Within HSE06 on r2SCAN geometries, a Ga atom (bonded to 4 O; 3.91 Å from the defect) at an O vacancy holding two H (charge 0; as two H on metals; the missing O was bonded to 3 In and 1 Zn; nearest metals In at 2.1 Å, In at 2.1 Å, Zn at 2.3 Å, In at 2.5 Å and Zn at 2.9 Å) in amorphous mixed oxide of indium, gallium and zinc in the atomic proportions 3:1:1 (remark: such values missed their lab check; a learned potential made the glass) is found to have a ⁷¹Ga NMR quadrupolar coupling parameter C_Q of -8.4 MHz. Within r2SCAN+rVV10, the reaction Ge-Se + H2 → Ge-H + H-Se of one molecule with one Ge-Se bond in a-GeSe₂ (unreacted molecule beside one Ge–Se bond (2.56 Å, chosen for a low saddle-point energy), Ge under attack 2-fold coordinated by Se, leaving Se 2-fold by Ge at 111° to the bond) (remark: a learned potential made the glass) is found to have a net charge on the attacked Ge by Bader partitioning of 0.73 e, a q_Bader(leaving Se) of -0.55 e, a Bader charge of the molecule's attacking hydrogen of -0.04 e and a Bader charge q(H) of the transferred atom of 0.00 e. Within PBEsol on HSE06 geometries, Ga on Al's site next to a vacancy of Al in alpha-Al2O3 in R-3c (charge -1, spin 1, about C1 symmetry, nucleus: Al with 6 O at 1.83 to 1.96 Å, 1.87 Å from the atom with the most spin) (remark: the isotropic part lacks core polarization) is found to have a ²⁷Al Fermi contact coupling A_iso of -9.36 MHz and an axial part b of the aluminum-27 hyperfine interaction (A∥ = A_iso + 2b) of 0.44 MHz. Within optB86b-vdW on r2SCAN geometries, Cd diffusion by exchange with a vacancy in orthorhombic Mo₂C in Pbcn (substituting for Mo, with an Mo vacancy partner, cell setting a < c < b) (remark: the same calculation in r2SCAN missed its lab check) is found to have an activation energy for diffusion with a frozen-in vacancy concentration of 2.47 eV. Within PBE0-D3(BJ)/SMD//B3LYP-D4, HOCl + SiH(SiH₃)₂(OSiH₃) → HCl + SiH(SiH₃)(OSiH₃)₂ (in water) (1 molar in pure water, molecules treated as undissociated, explicit solvent omitted) (remark: checked against only a few measurements) is found to have a reaction Gibbs energy ΔrG at 25 °C of -417.6 kJ/mol. the gas-phase protolysis Sc(Me-amd)Cp2 + N2H4 → Sc(Me-amd)(NH2NH)Cp + CpH (Me-amd: N,N'-dimethylacetamidinate) was studied in transition-state theory with Eckart tunneling on PW6B95-D3(BJ)//ωB97X-D3(BJ) (remark: the same calculation in ωB97M-V missed its lab check on rates), where its decadic logarithm of the reaction rate constant in cm³ per molecule per second at 100 °C in the high-pressure limit equals -29.1, its decadic logarithm of the reaction rate constant in cm³ per molecule per second at 200 °C in the high-pressure limit equals -26.2, its decadic logarithm of the reaction rate constant in cm³ per molecule per second at 300 °C in the high-pressure limit equals -24.3 and its decadic logarithm of the reaction rate constant in cm³ per molecule per second at 400 °C in the high-pressure limit equals -22.9. Within r2SCAN-D4//ωB97X-D3(BJ), the gas-phase oxidative addition of SiH₂Cl₂ to CoH(PF₃)₃ to form CoH(SiH₂Cl)Cl(PF₃)₃ (remark: the same calculation in ωB97M-V missed its lab check on activation energies) is found to have a Δ‡H at 298 K (singlet PES, referenced to separated reactants) of -27.6 kJ/mol. interstitial hydrogen near the interface between amorphous Y₂O₃ and the underlying amorphous SiO₂ (2.0 Å inside a-SiO₂ from interface 1, coordinated by 1 O (q = +1) or 1 Si (q = -1)) was studied in TASK (remark: one site in one model; includes a wider rearrangement of the stack; not converged with the cell's size; the same calculation in HSE06 missed its lab check), where its (+1/-1) charge transition level above the a-Y₂O₃ VBM equals 2.41 eV. A Zn atom (with a share of the trapped electrons; neighbours O at 1.93, 1.98 and 2.05 Å; nearest metal In at 2.63 Å; 2.48 Å from the defect) at interstitial H (charge -1; as a hydroxyl; nearest metals Zn at 2.5 Å, Zn at 2.5 Å, In at 2.6 Å, In at 2.9 Å and In at 3.1 Å) in amorphous In-Zn mixed oxide with a molar In-to-Zn ratio of 1:1 was studied in HSE06 ΔSCF on r2SCAN geometries (remark: not checked against measurements; a learned potential made the glass; it may ionize in a larger cell; metals trap two of the electrons, and in HSE06 such forms are almost never as stable as charge +1; includes a lasting rearrangement of the glass; without the cell's charged background, about 0.2 eV higher per unit of positive charge), where its ΔBE(Zn 2p) relative to the Zn mean in the defect-free film equals -0.14 eV. Within LAK on r2SCAN geometries, an O atom (bonded to 3 In; 2.91 Å from the defect) at an O vacancy holding one H (charge +1; as H on metal; the missing O was bonded to 4 In; nearest metals In at 2.1 Å, In at 2.2 Å, In at 2.3 Å, In at 2.8 Å and In at 3.8 Å) in amorphous In-Ga-Zn oxide (In:Ga:Zn = 4:1:1) (remark: such values missed their lab check; a learned potential made the glass) is found to have a ¹⁷O quadrupole coupling C_Q (eQV_zz/h) of 4.42 MHz. B interfacial diffusion along the coincidence boundary between Ir(111) and 3C-SiC(111) terminated by Si (4:3 heterointerface supercell, azimuthal angle 30°, misfit strain of 1.9% and 1.9% accommodated in SiC) was studied in RPBE (remark: the same calculation in r2SCAN missed its lab check; an idealized interface), where its energy of substitutional B above the most favourable B configuration there equals 1.12 eV and its energy of the B interstitial relative to the lowest-energy B configuration there equals 0.00 eV. Within r2SCAN on HSE06 geometries, an In–Sc defect pair (In_{Hf}–Sc_{Hf}) in m-HfO₂ (charge -1, spin 1/2, about C1 symmetry, nucleus: Sc with 7 O at 2.09 to 2.26 Å, part of the defect, 2.1 Å from the atom with the most spin) (remark: not checked against measurements; a lower, rearranged state exists) is found to have a CQ(⁴⁵Sc) of -14.0 MHz.